DFT results

Compound & Space group & System & Functional & Remark & Result \\
\hline
CuCo₅Ti₆(001) surface & Immm & 18.8 Å slab & PBEsol & - & electron work function 4.1 eV \\
Al₃Pt₄ScLa₂ & P4̄m2 & neutral Sc_Pt center (site 1 of 3), vs. pure elements, 30 atoms/cell & PET-OMAD-S (machine-learned potential) & - & defect formation enthalpy ΔH_f 1.5 eV \\
nickel arsenic sulfide(010) surface & Pca2₁ & 5.6 Å slab & r²SCAN & - & surface energy 0.8 J m-2 \\
ScSbSe₃ & P2₁/m & two-dimensional structure, number of layers: 2 & vdW-DF-cx & - & electron affinity 4.7 eV \\
AgCaF₃(112̄0) surface & R3c & 8.9 Å slab & PBEsol & - & IP 5.8 eV \\
AlGaIrCa & R3m & neutral V_Ga center, vs. pure elements, 52 atoms/cell & HSE06 & doubtful: it includes the strain energy of another functional's geometry & defect formation enthalpy ΔH_f 1.9 eV \\
GeSi₂ & Fmmm & In_Ge center (next to 2 Ge and 2 Si), site fraction 1/12 & r²SCAN & - & unit-cell parameter a 3.898 Å; lattice constant b 9.449 Å; c 29.19 Å; average bond length at the dopant site (4 nearest neighbors) 2.579 Å; relative variation of the volume per atom 1.246 % \\
dihafnium silicide(101̄0) surface & P6̄2m & 18.8 Å slab & r²SCAN & - & nearest-neighbor distance averaged over all atoms 2.721 Å; film thickness t from the outermost nuclear positions 17.20 Å; shortest interatomic distance d_min 2.626 Å \\